Compound, Case, Method, Remark, "Excess energy normalised to surface area, averaged over both sides, taking the crystal and free HF and H₂O at 0 K as zero [J/m2]", Relative energy ΔE with the bulk m-phase (P21/c) and isolated HF and H₂O at 0 K as reference states [meV per cation], "Reaction energy ΔEr of the bare film with HF, releasing H₂O, per pair of charges placed on the faces (negative if exothermic) [eV]"
a free-standing (111) film of 5 cation layers cut from polar orthorhombic (Pca21) Hf0.5Zr0.5O2, "polar axis c, Hf and Zr in alternate planes, 1×2 cell, with 1 × (F⁻ added on the positive face and O replaced by F on the negative face) per 91 Å² cell", r2SCAN+rVV10, not checked against measurements; includes the effect of the field from its faces' net charge, 1.325, 414.1, -3.823